compound, method, Ti-N distance in the transition state (breaking bond) [Å], magnitude of the transition state's imaginary frequency (rigid slab) [cm-1], net Bader charge on the adsorbate in the transition state [e], zero-point correction to the forward barrier [eV]
the reaction Ti(HN(CH3)2)(N(CH3)2)(NH)* → Ti(N(CH3)2)(NH)* + HN(CH3)2* on N/Ti-terminated TiN(100), rev-vdW-DF2, 2.90, 109, -0.23, 0.00